Calculated properties

Li$_2$Cu$_2$O$_3$ (lithium copper oxide) [#123] / DFT (r2SCAN) / ΔH$_f$: -1.19 eV atom⁻¹